DFT results

[HSEsol] CuAu-ordered InGaSb2 in P-4m2 (remark: doubtful: it includes the strain energy of another functional's geometry): enthalpy of mixing ΔH_mix from the F-43m end members GaSb and InSb = 17.80 meV/atom